First-principles data

compound & space group & case & theory & remark & result \\
\hline
Cd7ZnS5Se3 & P3m1 & - & r²SCAN+rVV10 & - & theoretical largest Eg near the Fermi energy 1.114 eV; theoretical energy gap between occupied and unoccupied states 1.114 eV \\
InHf3Zr2N4 & Cm & - & DFT-r2SCAN & - & atomic volume 14.4 A^3/atom \\
Cs5F4Cl(100) & C2/m & 12.5 Å film & DFT-PBEsol & - & E_vac − E_CBM 0.67 eV \\
PbO & Pnma & sheet, 4 layers & BEEF-vdW & - & E_vac − E_CBM 2.82 eV \\
NiCuIn4(101) & P4/mmm & 3.6 Å film & DFT (LDA) & doubtful: it includes the strain energy of another functional's geometry & γ_surf 0.91 J m⁻² \\
Pt7Sn3 & C2/m & (100) surface, 7.6 Å film & DFT-r2SCAN & - & density of electronic states g(E) within roughly 0.2 eV on either side of the Fermi level 0.446 states/eV per atom \\
Rb2Pt3S4 & Fmmm & (110) surface, 11.0 Å film & SevenNet-0 (machine-learned potential) & - & γ_surf 0.48 J m⁻² \\
Pb4O2SBr2 & C2/m & - & SevenNet-0 (machine-learned potential) & - & Hill shear modulus 9.21 GPa; Young's modulus (Voigt–Reuss–Hill average) 23.58 GPa; isotropic Poisson ratio (VRH) 0.280; polycrystalline longitudinal sound velocity 2.048 km s⁻¹; isotropic aggregate VS 1.133 km s⁻¹; Debye characteristic temperature from elastic data 125.2 K \\